- V2Ir3Al (space group P4/mmm), Cd substituting for Al, 1 in 4: BEEF-vdW density of electronic states g(E) within roughly 0.4 eV on either side of the Fermi level 0.873 states/eV per atom
- MoTlOCl4 (space group C2, no. 5), 2D sheet, 1-layer: PBEsol+SOC net magnetization 0.14 μB/atom
- Ag2GaAl6 (space group C2/m, no. 12): r2SCAN+SOC formation energy per atom 0.06 eV per atom
- Ca4AuGa3 (space group Pmm2, no. 25), neutral Ca vacancy (next to 4 Au and 3 Ga), 32-atom host supercell, chemical potentials taken from the elemental phases: r2SCAN+rVV10+SOC (remark: doubtful: it includes the strain energy of another functional's geometry) defect formation enthalpy ΔH_f 2.07 eV
- Fe2Au4Pd3 (space group C2/m, no. 12): r2SCAN+rVV10 calculated band gap 0.00 eV
- Rh2PdSn (space group I4/mmm): PET-OMAD-S (machine-learned potential) cell volume per atom 15.1 A^3/atom
- AlB2P3 (space group P3m1, no. 156), neutral Al vacancy (site 2 of 2), 36 atoms per supercell: r2SCAN mean radial displacement of the defect's first coordination shell (positive outward) -0.271 Å, largest displacement of a host atom 0.348 Å
- BaPb2F5I (space group P4/nmm, no. 129), Al atom occupying a Pb lattice site (4-fold site), on 1 of 8 sublattice sites: r2SCAN a 6.035 Å, lattice parameter c 9.821 Å, mean dopant-site bond length (CN = 4) 1.758 Å, lattice volume change on a per-atom basis -2.334 %
- Si4Ge3Sn (space group C2), Sb substituting for Sn, 1 in 6: LDA (remark: doubtful) energy of substitution 0.38 eV
- Sr4Ni2Pt6Si3Ge5 (space group Fmm2): r2SCAN formation energy per atom -0.80 eV per atom
- Pb3CdSSe3 (space group Imm2): r2SCAN+rVV10 direction-averaged hole mass m_h (harmonic mean) 0.234 m₀
- Te2As2Se (space group R-3m, no. 166), 2D sheet, 1-layer: rVV10 cleavage energy E_cl 0.45 J/m^2